Crystal	Symmetry	System	Method	Remark	Minimum principal component of the elastic dipole tensor for q = 0 (positive = expansive) [eV]	Second-largest principal component of the elastic dipole tensor for charge state 0 (positive if the defect expands the lattice) [eV]	P$_1$ in the 0 charge state (elastic dipole principal values ordered P$_1$ ≥ P$_2$ ≥ P$_3$, positive for dilatation of the crystal) [eV]
wurtzite GaN	P63mc	In on Ga's site next to a vacancy of N, in its lowest form at each charge	DD-r2SCAN	not checked against measurements	1.3	1.6	13.5